{"formula": "Na3AsSe4", "sg": "P-421c", "xc": "LDA", "m_h* (harmonic average over directions) [mₑ]": 0.782}
{"formula": "In5PAsSb3", "sg": "#160", "case": "(11-20) facet, slab thickness = 8.9 Å", "xc": "MACE-MPA-0 (machine-learned potential)", "surface energy γ [J m⁻²]": 0.38}
{"formula": "SiSn", "sg": "#187", "case": "(0001) facet, hydrogen-terminated film, 14.1 Å thick", "xc": "PBEsol", "CBM depth below vacuum [eV]": 4.23}
{"formula": "Pd3CuSn4", "sg": "#164", "case": "(10-10) facet, slab thickness = 7.1 Å", "xc": "MACE-MPA-0 (machine-learned potential)", "surface energy γ [J m⁻²]": 0.73}
{"formula": "HPbOBr", "sg": "#62", "case": "(100) facet, slab thickness = 10.9 Å", "xc": "PET-OMAD-S (machine-learned potential)", "surface energy γ [J m⁻²]": 0.30}
{"formula": "rocksalt TiN", "sg": "#225", "case": "(001) facet, slab thickness = 8.4 Å", "xc": "PBEsol", "electron work function [eV]": 2.83, "expt.": "TiN (Fm-3m): work function = 4.5 eV"}
{"formula": "zincblende GaN", "sg": "#216", "xc": "HSE06", "theoretical band gap [eV]": 2.79, "expt.": "band gap = 3.23 eV (zincblende, direct, modulated photoreflectance)"}
{"formula": "InAlN2", "sg": "#156", "case": "(11-20) facet, slab thickness = 8.3 Å", "xc": "HSE06@PBE", "theoretical lowest direct band-gap energy E_dir [eV]": 1.976, "expt.": "Al0.5In0.5N (alloy, wurtzite, P63mc): optical gap = 2.56 eV (film, sputtered on sapphire, degenerate n-type 10^20-10^21 cm-3, Burstein-Moss shifted)"}
{"formula": "TaMoC2", "sg": "#187", "case": "neutral Ta monovacancy, 36 atoms per supercell, pure elements as reference", "xc": "PET-MAD-S 1.6 (machine-learned potential)", "defect formation energy [eV]": 4.87}
{"formula": "O3-LiMoO2", "case": "(11-20) facet, slab thickness = 4.1 Å", "xc": "LDA", "mean density of states in a window of roughly ±0.2 eV centred on E_F [states/eV per atom]": 0.491}
{"formula": "HfZrO4", "sg": "#88", "case": "(110) facet, slab thickness = 7.1 Å", "xc": "PBEsol", "nearest-neighbor distance averaged over all atoms [Å]": 2.006, "slab thickness d between the centres of the outermost atoms [Å]": 5.656, "minimum interatomic distance [Å]": 1.984}
{"formula": "AuCu", "case": "(110)-oriented film, around 10 angstroms thick, outermost gold swapped out for gallium", "xc": "PBE", "remark": "doubtful", "mean density of states in a window of roughly ±0.2 eV centred on E_F [states/eV per atom]": 0.325}
{"formula": "CdZn2O3", "sg": "P3m1", "case": "neutral Cd vacancy (site 2 of 2), 36-atom cell", "xc": "PBE", "remark": "doubtful: the moment doesn't fit the electron count, so bands are partly filled on this k-mesh", "net spin magnetisation per cell [Bohr magnetons]": 1.75, "maximum spin magnetic moment on a single atom [Bohr magnetons]": 0.350}
{"formula": "CdZn4Se5", "sg": "I-4m2", "case": "(100) surface, 8.2 Å film", "xc": "Stillinger-Weber (force field)", "surface energy γ [J m⁻²]": 0.90}
{"formula": "defect chalcopyrite CdAl2Te4", "sg": "#82", "xc": "HSE06", "theoretical width of the largest electronic gap close to E_F [eV]": 2.438, "theoretical HOMO-LUMO gap [eV]": 2.438}
{"formula": "Na3LiH4", "sg": "#221", "xc": "r2SCAN", "electron effective mass [mₑ]": 0.62}
{"formula": "Cd4Ca4As3PCl4", "sg": "#187", "xc": "revPBE", "remark": "doubtful: it includes the strain energy of another functional's geometry", "mixing energy relative to CdCaAsCl and CdCaPCl in the P-6m2 structure [meV per atom]": 0.062}
{"formula": "VWCo2Si2", "sg": "Pmc21", "case": "Ni substituting for Co (12-fold site), 12.5% Ni", "xc": "LDA", "mean density of states in a window of roughly ±0.4 eV centred on E_F [states/eV per atom]": 0.712}
{"formula": "ZrTiSi2", "sg": "#26", "case": "neutral Ti monovacancy, 32 atoms per supercell", "xc": "PBEsol", "mean density of states in a window of roughly ±0.4 eV centred on E_F [states/eV per atom]": 0.442}
{"formula": "PdPt", "sg": "#129", "case": "(100) facet, slab thickness = 4.1 Å", "xc": "PBE", "remark": "doubtful: it includes the strain energy of another functional's geometry", "surface energy γ [J m⁻²]": 1.80}
{"formula": "TaMoS2Te2", "sg": "#187", "case": "neutral S monovacancy, 24 atoms per supercell", "xc": "PBE", "remark": "doubtful", "mean density of states in a window of roughly ±0.4 eV centred on E_F [states/eV per atom]": 0.346}
{"formula": "ScTaO4", "sg": "#109", "case": "(110) facet, slab thickness = 4.8 Å", "xc": "PBEsol", "CBM depth below vacuum [eV]": 3.64}
{"formula": "In4SiGe3O14", "sg": "#166", "xc": "PBE", "Voigt–Reuss–Hill shear modulus [GPa]": 79.89, "modulus of elasticity (Hill average) [GPa]": 211.5, "maximum zone-centre vibrational frequency of the computational cell [1/cm]": 797.7, "VRH Poisson's ratio": 0.324, "polycrystalline longitudinal sound velocity [km s⁻¹]": 6.826, "transverse wave speed c_T in a polycrystalline solid [km s⁻¹]": 3.486}
{"formula": "GeTi3O8", "sg": "#160", "xc": "MACE-MPA-0 (machine-learned potential)", "average volume per atom [A^3/atom]": 24.0}
{"formula": "Mg4SiGe", "sg": "#123", "case": "(101) facet, slab thickness = 7.2 Å", "xc": "r2SCAN", "CBM depth below vacuum [eV]": 2.53}
{"formula": "YS", "sg": "#71", "xc": "PBEsol", "lattice constant a [Å]": 3.856, "lattice parameter b [Å]": 3.866, "c [Å]": 5.456, "volumetric mass density [g/cm³]": 4.941, "nearest-neighbor distance averaged over all atoms [Å]": 2.728, "average nearest-neighbor distance around S (CN = 6) [Å]": 2.729, "expt.": "YS (Fm-3m): density = 4.83 g/cm³"}
{"formula": "SnSi3", "sg": "#10", "case": "(100) facet, hydrogen-terminated film, 11.4 Å thick", "xc": "r2SCAN", "centre-to-centre vertical distance between the film's highest and lowest atoms other than hydrogen [Å]": 10.48, "closest contact distance among atoms other than hydrogen [Å]": 2.321}
{"formula": "RuPtGeSi", "sg": "#4", "xc": "revPBE", "remark": "doubtful: it includes the strain energy of another functional's geometry", "formation energy per atom [eV atom⁻¹]": -0.33}
{"formula": "Pb4S2SeTe", "sg": "#160", "case": "(11-20) facet, slab thickness = 11.0 Å", "xc": "BLYP", "remark": "doubtful: it includes the strain energy of another functional's geometry", "surface energy γ [J m⁻²]": 0.29}
{"formula": "Cu2Sb", "sg": "P4/nmm", "case": "neutral Cu vacancy (9-fold site), 24-atom cell", "xc": "PBE+D3(BJ)", "mean density of states in a window of roughly ±0.4 eV centred on E_F [states/eV per atom]": 0.328}
{"formula": "LiZnP", "case": "(110) film, about 8 Å thick", "xc": "PBEsol", "lattice constant a [Å]": 4.019, "lattice parameter b [Å]": 5.684, "nearest-neighbor distance averaged over all atoms [Å]": 2.400, "separation of the outermost nuclei along the surface normal [Å]": 6.484}
{"formula": "In4Al2P3Sb3", "sg": "#156", "xc": "r2SCAN", "theoretical HOMO-LUMO gap [eV]": 0.000}